DFT results

| Compound | System | Theory | Remark | Reacting Hf···Cl separation at the transition state [angstrom] | Reacting Cl···Ru separation at the transition state [angstrom] |
|---|---|---|---|---|---|
| bare (0001) face of ruthenium | reaction HfCp2Cl2 → Hf(C5H5)2Cl* + Cl* (HfCp2Cl2 = dichlorobis(cyclopentadienyl)hafnium) at a full inhibitor layer of butanethiol (bound by BuSH → C4H9S* + ½ H2; 5.7 per nm²), less one molecule per cell,, supercell area of 1.57 nm² | r2SCAN+rVV10 | its electronic state is in doubt | 3.34 | 2.45 |